formula  space group  system  theory  result  lab value
CsCl-type ruthenium monosilicide  -  -  r2SCAN meta-GGA  ΔE_f -0.65 eV per atom  RuSi (phase not stated): formation enthalpy -67 kJ/mol (298 K)
Ni2Pd3  I4/mmm  double counting: fixed, bands: r2scan, kelvin: 600  r2SCAN+DMFT at 600 K with a fixed double counting, paramagnetic  energy gap from paramagnetic DMFT 0.0 eV; largest unscreened (instantaneous) local moment along one axis within DMFT 1.06 Bohr magnetons  -
tetragonal BiIn2Te4  I4/m  -  r2SCAN+rVV10  mass per unit volume 6.30 g/cm^3; energy relative to the most stable decomposition products 78 meV atom⁻¹; cohesive energy (E_coh) 2.85 eV per atom  -
tetragonal Ti3C  P4_2/mnm  -  r2SCAN meta-GGA  calculated E_gap 0.00 eV  -
CuSiP2  I-42d  -  the RPA on formation and cohesion (on r2SCAN's orbitals)  RPA formation energy -0.10 eV per atom; RPA atomization energy per atom 3.70 eV per atom  -
orthorhombic Au5B3O12  Pccm  no spin  r2SCAN meta-GGA  V/N 12.1 Å3/atom  -
BaNi3Ir2O12  P-3  (10-10) surface  r2SCAN meta-GGA  surface energy 0.93 J/m2  -
V5O6  R-3  -  r2SCAN+U  modulus of rigidity (G) 105 GPa; E-modulus 263 GPa  -